Calculated properties

* Ti2NbCN2 [P63mc]: isotropic Eliashberg theory in r2SCAN superconducting Tc within the isotropic approximation to Eliashberg theory 15.5 K
* Ti2MoZn intermetallic [P4/mmm, no. 123], spin-orbit: if heavy: isotropic Eliashberg theory in r2SCAN superconducting Tc within the isotropic approximation to Eliashberg theory 3.1 K
* titanium niobium carbide (TiNbC2) [R-3m, no. 166]: isotropic Eliashberg theory in PBEsol superconducting Tc within the isotropic approximation to Eliashberg theory 3.0 K
* rhodium palladium indium germanide (Rh2PdIn3Ge4) [I4/mmm, no. 139]: isotropic Eliashberg theory in r2SCAN superconducting Tc within the isotropic approximation to Eliashberg theory 0.0 K
* GeN2Zr3 [P6_3/mmc, no. 194]: isotropic Eliashberg theory in r2SCAN superconducting Tc within the isotropic approximation to Eliashberg theory 2.9 K
* Zr2Nb4In intermetallic [P4/nmm, no. 129]: isotropic Eliashberg theory in r2SCAN superconducting Tc within the isotropic approximation to Eliashberg theory 11.0 K
* BBe4C [P4/mmm, no. 123], spin-orbit: if heavy: isotropic Eliashberg theory in r2SCAN superconducting Tc within the isotropic approximation to Eliashberg theory 1.5 K
* titanium vanadium tungsten silicide (TiV9W2Si4) [P-4m2, no. 115]: isotropic Eliashberg theory in r2SCAN superconducting Tc within the isotropic approximation to Eliashberg theory 14.0 K
* lithium rhodium hydride (Li6RhH8) [Fm-3m, no. 225]: isotropic Eliashberg theory in r2SCAN superconducting Tc within the isotropic approximation to Eliashberg theory 0.0 K
* skutterudite NiP3: isotropic Eliashberg theory in r2SCAN superconducting Tc within the isotropic approximation to Eliashberg theory 4.8 K
* As2Nb3Te2 [P-3m1, no. 164]: isotropic Eliashberg theory in PBEsol superconducting Tc within the isotropic approximation to Eliashberg theory 3.0 K
* beryllium hafnium telluride (BeHfTe) [Cmcm, no. 63]: isotropic Eliashberg theory in r2SCAN superconducting Tc within the isotropic approximation to Eliashberg theory 0.0 K